Calculated properties

| formula | space group | case | theory | remark | result |
|---|---|---|---|---|---|
| beta-Ga2O3 | - | pair made of a beryllium dopant on a gallium site and a germanium dopant on a gallium site, charge 0, on the Ga site with 4 O at 1.84 to 1.87 Å, atom: Ge with 4 O at 1.76 to 1.79 Å, part of the defect | r2SCAN ΔSCF | such values missed their lab check | core-level Ge 2p binding-energy shift (relative to Ge on Ga's site at charge +1) -0.43 eV; initial-state part of the Ge 2p shift (relative to Ge on Ga's site at charge +1) -0.45 eV; final-state (screening) part of the Ge 2p shift (relative to Ge on Ga's site at charge +1) 0.02 eV |
| monoclinic ZrO2 | P21/c | Ge on Zr's site next to Hf on Zr's site, charge 0, atom: Ge with 6 O at 1.86 to 2.19 Å, part of the defect | r2SCAN ΔSCF | such values missed their lab check | core-level Ge 2p binding-energy shift (relative to Ge on Zr's site at charge 0) 0.01 eV; initial-state part of the Ge 2p shift (relative to Ge on Zr's site at charge 0) 0.01 eV; final-state (screening) part of the Ge 2p shift (relative to Ge on Zr's site at charge 0) 0.00 eV |
| wurtzite AlN | P63mc | Ge on Al's site next to Ti on Al's site, charge -2, atom: Ge with 3 N at 1.99 to 2.10 Å and 1 Ti at 2.40 Å, part of the defect | PBEsol ΔSCF on r2SCAN geometries | such values missed their lab check | core-level Ge 2p binding-energy shift (relative to Ge on Al's site at charge +1) -3.36 eV |
| SiO2/Si0.75Ge0.25(001) strained to Si | - | Ge atom (bonded to 3 Si at 2.40 to 2.55 Å; 2.0 Å from the defect's centre; 7.3 Å into the Si0.75Ge0.25 from the interface) at a Ge vacancy (charge 0; 6.3 Å into the Si0.75Ge0.25 from the interface) in a stack | HSE06 ΔSCF | atoms' shifts narrowly missed their lab check; one small model of the interface; the alloy is an ordered stand-in; not converged with the cell's size | core-level Ge 2p binding-energy shift (relative to the same atom without the defect) -0.18 eV |
| rutile GeO2 | P42/mnm | Rh on Ge's site, charge -1, atom: Ge with 6 O at 1.84 to 1.92 Å, 2.9 Å from the defect | r2SCAN ΔSCF | such values missed their lab check | core-level Ge 2p binding-energy shift (relative to the perfect crystal) -0.60 eV; initial-state part of the Ge 2p shift (relative to the perfect crystal) -0.56 eV; final-state (screening) part of the Ge 2p shift (relative to the perfect crystal) -0.04 eV |
| GeO2 on (001) germanium | - | Ge atom (bonded to 2 O at 1.75 to 2.04 Å and 2 Ge at 2.43 to 2.45 Å; 2.5 Å from the defect's centre; 1.0 Å into the Ge from the interface) at interstitial H (charge +1; 0.1 Å into the amorphous GeO2 from the interface) in a stack | HSE06 ΔSCF | atoms' shifts narrowly missed their lab check; one small model of the interface | core-level Ge 2p binding-energy shift (relative to the same atom without the defect) 0.75 eV |